First-principles data

We ran r²SCAN on interstitial B in Ni2Al3 (space group P-3m1) (B takes a site of Ni and pushes that atom out, under 1 bar each of B2H6 and H2, if no compound forms) (remark: not checked against measurements; the lowest interstitial has a host atom off its site, which may take a high barrier to reach; in the undisturbed crystal it would dissolve less, bind to vacancies more strongly and perhaps move faster; beyond the dilute limit, so only a formal value) and found that its log10 of the solubility in B atoms per host atom (800 °C) is -1.3.